A neutral Zn-on-Zr antisite in Hf3Zr3ZnBi2 (P31m) (27-atom cell, from the pure elements) was studied in r2SCAN, where its formation energy equals 2.01 eV. A V$_\text{Cu}^{0}$ center in CuZn$_2$GaSe$_4$ (R3m) (32-atom cell, from the pure elements) was studied in PBEsol, where its formation energy equals 0.59 eV. A Cu$_\text{i}^{0}$ center in CdHg$_2$S$_2$Se (C2) (24-atom cell, from the pure elements) was studied in r2SCAN+D3(BJ), where its formation energy equals 1.25 eV. A neutral O vacancy (site 4 of 4) in MgTiNb2O8 (C2) (24-atom cell, from the pure elements) was studied in r2SCAN+D3(BJ)-ATM, where its formation energy equals 5.38 eV. Within LDA, a V$_\text{Mo}^{0}$ center (site 3 of 8) in Mo$_8$P$_5$ (Pm) (26-atom cell, Mo-rich) (remark: doubtful: it includes the strain energy of another functional's geometry) is found to have a formation energy of 2.13 eV. Within r2SCAN, a V$_\text{Ta}^{0}$ center in ordered Zr$_{0.5}$Ti$_{0.5}$TaSi$_4$ (Amm2) (36-atom cell, from the pure elements) is found to have a formation energy of 1.06 eV. Within HSE06, a neutral Cu-on-Ag antisite (site 1 of 3) in AgCu2 (Cm) (36-atom cell, Cu-rich) (remark: doubtful: it includes the strain energy of another functional's geometry) is found to have a formation energy of 0.12 eV. A S$_\text{Pd}^{0}$ center in PdSnS (P2$_1$3) (24-atom cell, from the pure elements) was studied in HSE06 (remark: doubtful: it includes the strain energy of another functional's geometry), where its formation energy equals 1.31 eV. Within HSE06, a Vac$_\text{V}^{0}$ center in ZrTaV$_4$ (F$\bar{4}$3m) (24-atom cell, from the pure elements) (remark: doubtful: it includes the strain energy of another functional's geometry) is found to have a formation energy of 2.32 eV. Within HSE06, a V$_\text{Te}^{0}$ center (6-fold site) in a sheet of Te$_2$Se (48-atom cell, Se-rich) (remark: doubtful: the cells may differ in a second way, such as a distortion that only some of them made, so their differences needn't come from the stated change) is found to have a formation energy of 0.30 eV. Within r2SCAN, a neutral Mg vacancy in MgLaPd2Zn (I-4m2) (25-atom cell, from the pure elements) is found to have a formation energy of 1.49 eV. A Vac$_\text{Ta}^{0}$ center (site 2 of 3) in Ta$_4$NbV$_3$C$_8$ (Pmm2) (32-atom cell, from the pure elements) was studied in r2SCAN+SOC (remark: doubtful: it includes the strain energy of another functional's geometry), where its formation energy equals 4.42 eV. Within rev-vdW-DF2, a neutral Ta-on-Al antisite in YTaAl (P4/nmm) (24-atom cell, from the pure elements) is found to have a formation energy of 1.92 eV. Within HSE06, a N$_\text{i}^{0}$ center in ZrWN (P4/nmm) (24-atom cell, from the pure elements) (remark: doubtful: it includes the strain energy of another functional's geometry) is found to have a formation energy of -3.24 eV. A Se$_\text{Tl}^{0}$ center in Ni$_2$TlSe$_2$ (I4/mmm) (25-atom cell, from the pure elements) was studied in PET-OMat-S (machine-learned potential) (remark: doubtful: it relaxed to a cell whose proportions differ from the given one's by over 8%), where its formation energy equals 0.78 eV. A V$_\text{Sn}^{0}$ center (site 3 of 6) in ordered Sn$_{0.6}$Ge$_{0.3}$Si$_{0.1}$ (Cm) (30-atom cell, from the pure elements) was studied in BLYP (remark: doubtful: it includes the strain energy of another functional's geometry), where its formation energy equals -0.25 eV. A neutral Nb vacancy (site 3 of 3) in Nb5Ir7 (Pmm2) (24-atom cell, Ir-rich) was studied in r2SCAN+SOC (remark: doubtful: it includes the strain energy of another functional's geometry), where its formation energy equals 1.88 eV. Within rVV10, a Te$_\text{Ge}^{0}$ center (site 2 of 3) in ordered Sn$_{0.4}$Ge$_{0.6}$Se$_{0.2}$Te$_{0.8}$ (Cm) (30-atom cell, from the pure elements) is found to have a formation energy of 1.22 eV. Within r2SCAN, a neutral S vacancy in CaLaCuSSe2 (Cmcm) (36-atom cell, from the pure elements) is found to have a formation energy of 4.64 eV. Within PET-OMat-S (machine-learned potential), a Si$_\text{Ge}^{0}$ center (3-fold site) in Pt$_3$Pd$_3$Ge$_2$Si (P3) (27-atom cell, from the pure elements) is found to have a formation energy of -0.55 eV. A V$_\text{Si}^{0}$ center (next to 4 Si) in ordered Ge$_{2.5}$Si$_{2.5}$C (P3m1) (36-atom cell, from the pure elements) was studied in PBEsol (remark: doubtful), where its formation energy equals 1.60 eV. Within HSE06, a V$_\text{N}^{0}$ center (site 3 of 8) in ordered In$_{0.125}$Al$_{0.875}$N (Pm) (32-atom cell, from the pure elements) (remark: doubtful: it includes the strain energy of another functional's geometry) is found to have a formation energy of 4.42 eV. A neutral Si vacancy (next to 1 Ge, 4 Si, 3 Ta and 2 Ti) in Ti2Ta2Ge3Si5 (C2) (24-atom cell, from the pure elements) was studied in SevenNet-0 (machine-learned potential), where its formation energy equals 1.15 eV. Within vdW-DF-C09, a neutral V vacancy (8-fold site) in V3Au2 (I4/mmm) (25-atom cell, Au-rich) (remark: doubtful: it includes the strain energy of another functional's geometry) is found to have a formation energy of 2.71 eV.